First-principles data

- amorphous Ga-Zn oxide (Ga:Zn = 5:1), O atom (bonded to 2 Ga and 1 Zn; 2.58 Å from the defect) at an O vacancy with one H 2.8 Å away (charge -1; as H on metal; the missing O was bonded to 3 Ga; the metals nearest to the vacant site are Ga at 1.5 Å, Ga at 1.6 Å, Ga at 2.3 Å, Ga at 2.9 Å and Ga at 3.1 Å): LAK on r²SCAN geometries (remark: such values missed their lab check; a learned potential made the glass; metals trap two of the electrons) electric quadrupole coupling constant C_Q of the O-17 nucleus 4.69 MHz
- Ni_i in a-Si:H ([H] = 10 at.%), mean of per-cell minimum-energy sites: PBEsol on r²SCAN geometries (remark: not checked against measurements; a learned potential made the glass; charge or spin leaves the guest in some cells) (0/-) thermodynamic transition level above the valence band edge 0.96 eV
- the aqueous oxidation of the Si-Ge bond of Si(GeH3)2(OH)-GeH3 (a cluster model of SiGe) by peracetic acid with HF, 3 further explicit waters, etchant at 1 mol/L, its parts already together, multistep oxidation: ωB97M-V/C-PCM//B3LYP-D4 (remark: this method missed its lab check; the change with temperature is unreliable; ωB97M-V's barriers for Ge and SiGe are far above those from measured etch rates) common logarithm of the transition-state theory (TST) rate per bond per second with 1 molar pre-associated etchant at 80 °C -1.9
- first TS of aqueous Si–N bond scission in the silicon nitride cluster model Si(NH2)3–NH2 by the F⁻ anion, 1 further explicit water, etchant at 1 mol/L, associative path; at this point: Si-F forms: B3LYP-D4/C-PCM Si–N distance to the leaving group 1.746 Å, imaginary frequency (absolute value) 152 1/cm, length of the partially formed Si-F bond 2.246 Å, angle of the bond being formed to the leaving-group bond 80 deg
- interstitial H near the interface of Hf0.5Zr0.5O2/SiO2 on Si(001), 0.6 Å into the amorphous SiO2 from interface 2, the first interface of SiO2 with Hf0.5Zr0.5O2, bonded to 1 O at charge +1, bonded to 1 Hf at charge -1: HSE06 (remark: one site in one model; its depth differs with its charge; this method missed its lab check; includes rebonding) 1D configuration coordinate offset ΔQ, charge states +1/-1 13.0 amu^½ Å
- S at the coincidence boundary between W (001) and TiN (001), solute on the most open W site, one per 0.80 nm², 8:9 cell match, 45° rotation, TiN strain -0.2% and -0.2%: r2SCAN (remark: not checked against measurements; an idealized interface, with no sites tried inside the TiN) segregation energy relative to a substitutional site in bulk W (negative = favorable segregation) -1.47 eV
- reaction Cu(CH3)* + H* → Cu* + CH4* on Al/Cu-terminated η2-CuAl(001) (axes b < c < a): RPBE//rev-vdW-DF2 (remark: a lower minimum lies just before the saddle) activation barrier from reactants adsorbed at infinite separation 1.01 eV
- α-Al2O3, F–C defect pair (F_O–C_O), charge 0, spin 1/2, about C1 symmetry, nucleus: O with 4 Al at 1.88 to 1.98 Å, 2.66 Å from the atom with the most spin: HSE06 local p-channel spin population (PAW-sphere projection) 0.030 electrons
- gas-phase reaction Mg(Me-amd)2 → Mg(Me-amd) + Me-amd, Me-amd: N,N'-dimethylacetamidinato: a collision-limit estimate on PBE0-D3(BJ) (remark: not checked against measurements) upper bound on log10(k∞/s⁻¹) at 200 °C -24.6, upper bound on log10(k∞/s⁻¹) at 300 °C -16.7, upper bound on log10(k∞/s⁻¹) at 400 °C -11.1
- loss of H⁺ from the neutral complex [Ag(C3H3O4)(H2O)2] to give [Ag(C3H2O4)(H2O)2]⁻ in water, ligand, in any protonation state: malonate: ωB97M-V/SMD//B3LYP-D4 with no outer waters and a literature proton hydration energy (remark: this method missed its lab check; the method's mean absolute error on like measurements is 4.1 log units) ionisation constant pKa at 25 °C 7.1, standard reaction Gibbs energy at 25 °C 40.6 kJ/mol
- In adatom on bare InP(110), non-reacted adsorption configuration: r²SCAN+rVV10 (remark: this method missed its lab check) E_bind vs. free atom (> 0 if bound) 2.12 eV
- oxygen vacancy in amorphous In–Ga–Sn–O (In:Ga:Sn = 4:1:1), EF − E_CBM = 0, Δμ = 0 with respect to ½O2: HSE06 (remark: a learned potential made the glass; not checked against measurements) formation energy standard deviation among defect sites, charge +2 0.76 eV
- intermediate of the gas-phase ligand exchange BBr3 + Al(N(CH3)2)3 → BBr2N(CH3)2 + Al(N(CH3)2)2Br, singlet, with both the reactant and the product bonds: ωB97X-D3(BJ) r(B–Br) of the scissile bond 2.20 Å, B–Br Mayer BO (bond cleaved in the reaction) 0.71, r(Al–N) of the scissile bond 2.00 Å, Al–N Mayer BO (bond cleaved in the reaction) 0.59, B-N internuclear distance for the bond formed in going from reactants to products 1.55 Å, MBO(B–N) for the bond formed during the reaction 0.97
- O vacancy near the o-Hf0.5Zr0.5O2(100)/a-Al2O3 interface, site bonded to 2 Hf and 1 Zr, 2.1 Å on the orthorhombic Hf0.5Zr0.5O2 side of interface 1: HSE06 (remark: one site in one model) net spin moment of the cell at charge -1 1 μB, closest Zr···Hf approach across the vacancy at charge state -1 3.45 Å, Hirshfeld spin population of the most spin-polarized atom, Zr, charge state -1 0.37 μB
- monoclinic HfO2 (P21/c), Ti–F defect pair (Ti_Hf–F_O), 3-fold Hf-coordinated O site, mean distance 2.08 Å, total magnetic moment 0 μB for q = +1 and 1 μB for q = 0, metastable configuration for q = 0: DD-r²SCAN (remark: the host also self-traps holes; such barriers missed their lab check, and real ones can be far lower) classical thermal barrier for hole capture from the 1D configuration-coordinate model, starting charge state 0 1.77 eV, Marcus-theory energy barrier to hole capture, initial charge 0 1.39 eV
- RhSi (Pnma), In dissolved, chemical-potential range limited by precipitation of the pure elements or by vacancies forming spontaneously, without other compounds as competing phases: RPBE on r²SCAN geometries (remark: the same calculation in r2SCAN missed its lab check) equilibrium Ea for Si-vacancy-assisted diffusion from the ground-state site, Rh-rich 2.08 eV, equilibrium activation energy for diffusion by the Si vacancy mechanism, relative to its most stable site (Si-rich limit) 4.20 eV
- amorphous indium gallium zinc oxide with an atomic ratio of In:Ga:Zn = 1:2:1, Ga atom (bonded to 4 O; 3.89 Å from the defect) at an O vacancy (charge +2; the missing O was bonded to 1 In, 1 Ga and 2 Zn; nearest metals Ga at 2.5 Å, In at 2.6 Å, Zn at 2.6 Å, Zn at 3.4 Å and Ga at 3.5 Å): LAK on r²SCAN geometries (remark: such values missed their lab check; a learned potential made the glass) C_Q (e²qQ/h) of ⁷¹Ga -18.1 MHz
- amorphous indium gallium zinc oxide with an atomic ratio of In:Ga:Zn = 1:1:4, Ga atom (bonded to 4 O at 1.83 to 1.90 Å), melt-quench model no. 6, without defects: r²SCAN with semicore states (remark: such values missed their lab check; a learned potential made the glass) C_Q (e²qQ/h) of ⁷¹Ga 12.3 MHz
- the reaction CH3OH* → CH3O* + H* on Mo(321) precovered with 2.4 (Cp) per nm², 1.67 nm² cell: r²SCAN+rVV10//rev-vdW-DF2 (remark: the same calculation in rev-vdW-DF2 missed its lab check on clean surfaces' barriers; the layer has a lower arrangement that the search missed; any barrier to entering the layer is left out) ETS relative to the gas-phase reactant -0.48 eV
- MgO (Fm-3m), interstitial Au, in the lowest form on its migration path: PBEsol (remark: a rival form or path lies close; not checked against measurements) relaxation volume for q = -1, EF at the VBM 45.3 Å3, ΔV_rel (q = -1, EF = EC) 35.5 Å3
- amorphous ternary oxide containing indium and zinc in a mole ratio of 5 to 1, Zn atom (neighbours O at 1.91, 1.91, 2.04 and 2.09 Å; nearest metal Zn at 2.68 Å), melt-quench model no. 3, without defects: HSE06 ΔSCF on r²SCAN geometries (remark: not checked against measurements; a learned potential made the glass) Zn 2p chemical shift in binding energy, referenced to the average of all Zn sites in the defect-free film -0.14 eV
- tetragonal (P42/nmc) Hf0.75Zr0.25O2 with Si on 6.25% of the cation sites, stress-free, one quasi-random Hf23Zr7Si2O64 cell: HSE06 on r²SCAN+rVV10 geometries (remark: not checked against measurements; the tetragonal cell is distorted, and is tetragonal only on average) highest occupied level relative to that of the polar Pca2_1 phase, aligned at the anions -0.07 eV, ΔEC relative to the polar Pca21 phase (aligned at the anions) 0.04 eV
- diamond cubic Si (Fd-3m), F–Au defect pair (F_i–Au_Si), global-minimum configuration found for each charge state: r2SCAN algebraically smallest eigenvalue of Pij, the elastic dipole tensor, in the -1 charge state with EF at the valence-band edge (positive if the crystal expands) -0.3 eV, intermediate principal component of the defect elastic dipole in charge state -1, Fermi energy at the valence-band maximum, positive for a defect that expands the host 11.3 eV, most positive principal value of the elastic dipole tensor for charge state -1, Fermi level pinned at the VBM (positive for an expansive defect) 17.3 eV
- amorphous ternary oxide containing indium and gallium in a mole ratio of 1 to 5, O atom (bonded to 3 Ga at 1.83 to 2.02 Å), melt-quench model no. 4, without defects: r²SCAN with semicore states (remark: such values missed their lab check; a learned potential made the glass) electric quadrupole coupling constant C_Q of the O-17 nucleus 5.75 MHz